Formula, Symmetry, Case, expt., Theory, E_vac − E_VBM [eV]
trigonal InGa2SbAs2, P3m1, "(11-20) surface, 6.4 Å thick film", -, hybrid DFT (HSE06), 5.3
zinc-blende GaN, F-43m, "(110) surface, 4.8 Å thick film", GaN (P63mc): ionisation energy 7.5 eV (p-type; sum of electron affinity and band gap), DFT (PBEsol), 5.6